Compound & Symmetry & Case & Functional & Remark & Result \\
\hline
WS2 & - & sheet, +1.5% biaxial strain in its plane & DFT-PBEsol & - & mean distance to the nearest neighbour 2.409 Å; height between the outermost atoms 3.103 Å; shortest distance from W to its first shell of neighbours 2.409 Å; longest distance from W to its first shell of neighbours 2.409 Å \\
orthorhombic CdMgHF$_{3}$ & Cmcm, no. 63 & biaxially strained by +1% in the (001) plane & DFT-PBEsol & - & longest distance from H to its first shell of neighbours 1.788 Å; strain normal to the (001) plane -1.059 % \\
orthorhombic Sn$_{2}$Si$_{2}$CGe$_{3}$ & Amm2, no. 38 & under uniaxial strain of +0.5% in the [010] direction & DFT-PBEsol & - & volume 21.3 Å³ per atom \\
PdCoB2 & Pmn21 & - & PET-OMat-S (machine-learned potential) & without LO-TO splitting & top optical phonon 685 cm⁻¹ \\
monoclinic ZnPdNbY & Pm, no. 6 & - & DFT-PBE & - & density 7.680 g/cm³; mean distance to the nearest neighbour 2.766 Å; lattice constant a 3.190 Å; lattice constant b 4.537 Å; lattice constant c 5.417 Å; β of the conventional cell 102.8 ° \\
tetragonal HfAl$_{2}$CaO$_{6}$ & P4/mmm, no. 123 & - & DFT-PBE & - & volume 10.0 Å³ per atom \\
Cr2TiS4 & C2/m & - & DFT-PBEsol & - & lattice constant a 12.56 Å; lattice constant b 3.375 Å; lattice constant c 5.983 Å; density 4.161 g/cm³; mean distance to the nearest neighbour 2.358 Å; β of the conventional cell 118.1 ° \\
monoclinic AlCoNa$_{2}$O$_{4}$ & C2/m, no. 12 & under uniaxial strain of -0.8% in the [001] direction & PET-MAD-S 1.6 (machine-learned potential) & - & volume 9.3 Å³ per atom \\
hexagonal Fe$_{7}$Si$_{4}$ & P$\bar{6}$m2, no. 187 & - & DFT-r2SCAN & - & density of states within about 0.4 eV of the Fermi level 0.597 states/eV per atom; spin polarisation near the Fermi level -33.02 %; largest spin moment on one atom 2.693 μB \\
tetragonal Ta$_{2}$MgLi$_{2}$O$_{7}$ & I4/mmm, no. 139 & - & DFT-PBE & - & density 5.968 g/cm³; mean distance to the nearest neighbour 2.034 Å; lattice constant a 3.933 Å; lattice constant c 18.43 Å; mean distance from the Ta site to its 6 nearest neighbours 1.978 Å \\
rhombohedral BiZnK$_{4}$As & R3m, no. 160 & - & DFT-PBE & - & energy of formation -0.41 eV per atom \\
orthorhombic NbRuO$_{4}$ & Cmmm, no. 65 & - & DFT-PBE & - & energy of formation -1.84 eV per atom \\